PBEsol+DMFT at 600 K with a fixed double counting gives CoNiSn (P63/mmc) (double counting: fixed, kelvin: 600) a spectral weight on magnetic ions normalised to the total at the poorer edge of the DMFT energy gap, assigned 0 if there is no gap or a broad band sets it of 0.0 %.

PBEsol+DMFT at 600 K with a fixed double counting gives Th2MnAl4 (Cmcm) (double counting: fixed, kelvin: 600) a spectral weight on magnetic ions normalised to the total at the poorer edge of the DMFT energy gap, assigned 0 if there is no gap or a broad band sets it of 0.0 %.

PBEsol+DMFT at 600 K gives CoTa2O6 (P42/mnm) a spectral weight on magnetic ions normalised to the total at the poorer edge of the DMFT energy gap, assigned 0 if there is no gap or a broad band sets it of 7 % and a DMFT lasting moment m averaged over the Co sites of 2.9 μB.

PBEsol+DMFT at 600 K with a fixed double counting gives Mn4Be3 (P6/mmm) (double counting: fixed, kelvin: 600) a spectral weight on magnetic ions normalised to the total at the poorer edge of the DMFT energy gap, assigned 0 if there is no gap or a broad band sets it of 0.0 %.

PBEsol+DMFT at 600 K with a fixed double counting predicts that ThCo4B (P6/mmm) (double counting: fixed, kelvin: 600) has a spectral weight on magnetic ions normalised to the total at the poorer edge of the DMFT energy gap, assigned 0 if there is no gap or a broad band sets it of 0.0 %.

PBEsol+DMFT at 600 K with a fixed double counting gives KCrCoP2 (I-4m2) (double counting: fixed, kelvin: 600) a spectral weight on magnetic ions normalised to the total at the poorer edge of the DMFT energy gap, assigned 0 if there is no gap or a broad band sets it of 0.0 %.

PBEsol+DMFT at 600 K with no U on the anions gives NiAs-type MnSe (double counting: following, kelvin: 600) a spectral weight on magnetic ions normalised to the total at the poorer edge of the DMFT energy gap, assigned 0 if there is no gap or a broad band sets it of 0.0 %.

PBEsol+DMFT at 600 K with a fixed double counting gives Y2MnCo3 (R-3m) (double counting: fixed, kelvin: 600) a spectral weight on magnetic ions normalised to the total at the poorer edge of the DMFT energy gap, assigned 0 if there is no gap or a broad band sets it of 0.0 %.